First-principles data

Formula	Space group	Functional	Result
ZrTi5N6	C2/m	PET-OMat-S (machine-learned potential)	minimum optical phonon frequency ω_min at the Γ point (imaginary modes negative) 141.0 1/cm
Sr2CaF6	P-3m1	LDA	minimum optical phonon frequency ω_min at the Γ point (imaginary modes negative) 85.00 1/cm; average high-frequency dielectric constant 2.345
In2Al3As4Sb	R3m	PET-MAD-S 1.6 (machine-learned potential)	minimum optical phonon frequency ω_min at the Γ point (imaginary modes negative) 34.33 1/cm
ordered In0.8Ga0.2Sb	R3m	MACE-MPA-0 (machine-learned potential)	minimum optical phonon frequency ω_min at the Γ point (imaginary modes negative) 25.31 1/cm
BiSbSe2Te	R3m	PET-OMAD-S+D3(BJ) (machine-learned potential)	minimum optical phonon frequency ω_min at the Γ point (imaginary modes negative) 53.27 1/cm
Ta5NbC6	C2/m	PET-OMAD-S (machine-learned potential)	minimum optical phonon frequency ω_min at the Γ point (imaginary modes negative) 85.93 1/cm
Sn3STe2	P-3m1	MACE-MPA-0 (machine-learned potential)	minimum optical phonon frequency ω_min at the Γ point (imaginary modes negative) -33.36 1/cm
TaVN2	P-6m2	PET-MAD-S 1.6 (machine-learned potential)	minimum optical phonon frequency ω_min at the Γ point (imaginary modes negative) 223.4 1/cm
MgLaAuAl	F-43m	revPBE	minimum optical phonon frequency ω_min at the Γ point (imaginary modes negative) 76.38 1/cm
In5Sb4Bi	R3m	PBEsol	minimum optical phonon frequency ω_min at the Γ point (imaginary modes negative) 20.06 1/cm
Fe4Ni	I4/m	EAM (force field)	minimum optical phonon frequency ω_min at the Γ point (imaginary modes negative) 210.0 1/cm
RuNiGaAl	P4mm	PET-OMat-S (machine-learned potential)	minimum optical phonon frequency ω_min at the Γ point (imaginary modes negative) 140.3 1/cm